HSE06 hybrid DFT predicts that the (Zn_Ga + Zn_Ga) complex in IGZO [P2/m] (Ga and Zn ordered in rows, charge 0, spin 1, about C2h symmetry, nucleus: In with 6 O at 2.16 to 2.21 Å, 3.27 Å from the atom with the most spin, mean of 2 alike) (remark: the isotropic part lacks core polarization) has a smallest-magnitude principal value of the ¹¹⁵In hyperfine tensor of -8.00 MHz, an intermediate-magnitude principal value of the ¹¹⁵In hyperfine tensor of -8.05 MHz and an A(¹¹⁵In) principal value (largest in magnitude) of -8.17 MHz.
transition-state theory on rev-vdW-DF2//r2SCAN+rVV10 (no better than guessing on published processes) predicts that the initial uptake of (ethylcyclopentadienyl)(pyrrolyl)ruthenium with no inhibitor on OH-terminated Cu2O(100) (5.6 bridging groups per nm², a model for native Cu oxide) relative to OH-terminated amorphous SiO2 (4.1 groups per nm²) (precursor pressure of 10 Pa) (remark: this method missed its lab check on sticking probabilities; first steps on ideal surfaces, not a film's selectivity; one patch of a glass that a learned potential made; the slab has a lower form; this approach missed its lab check on selectivity; uptake on SiO2 is rough; uptake on oxidised Cu may be too high) has a log₁₀ of the uptake selectivity ratio, oxidized Cu over SiO2, at 250 °C of -3.6 and a log₁₀ of the uptake selectivity ratio, oxidized Cu over SiO2, at 350 °C of -3.8.